Simulation summary

| Compound | Case | Theory | Remark | Mean surface M–(μ_2-O) bond distance [Å] | Average net atomic charge (Bader) of surface oxygen with 2 cation neighbors [e] | Mean surface M–(μ_4-O) bond distance [Å] | Average net atomic charge (Bader) of surface oxygen with 4 cation neighbors [e] |
|---|---|---|---|---|---|---|---|
| a free-standing (010) film of 4 cation layers cut from polar orthorhombic (Pmn21) HfO2 | indexed on a 3.4 × 5.1 × 3.8 Å cell, bare | r²SCAN+rVV10 | not checked against measurements | 1.98 | -1.25 | 2.21 | -1.35 |
| a free-standing (001) film of 12 cation layers cut from tetragonal (P42/nmc) Hf0.5Zr0.5O2 | indexed on a 3.6 × 3.6 × 5.2 Å cell, Hf and Zr in alternate planes, bare | r²SCAN+rVV10 | not checked against measurements | 2.02 | -1.26 | 2.24 | -1.33 |